Simulation summary

The reaction N-H* + ZrCp(NMe2)3 → N-Zr(C5H5)(NMe2)2* + HNMe2 (first ligand exchange) on SiO2(101) (α-cristobalite, 4.9 NH2/nm²) (1.63 nm² cell) was studied in r2SCAN+rVV10 (remark: the surface is metastable, as it has a lower form), where its zero-point correction to the activation barrier (from the adsorbed state) equals -0.11 eV, its zero-point correction to the transition-state energy (relative to the separated reactants) equals -0.08 eV, its zero-point correction to the adsorption energy before reaction equals 0.02 eV and its zero-point correction to the reaction energy (from the separated reactants to the separated products) equals 0.01 eV.
Within r2SCAN+rVV10, the etch step I2(g) → I (on the site's neighbour I) + I (on the site's neighbour Si), with the surface's Si-Si (the named bond) parted (the first reaction of I2 near the Si-Si chain bond of (*Si)(*SiH)SiI2; once the site has reacted with 1 HI) on Si(110) surface with each topmost Si atom bonded to one H atom (1.25 nm² cell) is found to have a zero-point correction to the activation barrier (from the adsorbed state) of -0.05 eV, a zero-point correction to the transition-state energy (relative to the separated reactants) of -0.05 eV, a zero-point correction to the adsorption energy before reaction of 0 eV and a zero-point correction to the reaction energy (from the separated reactants to the product) of 0.01 eV.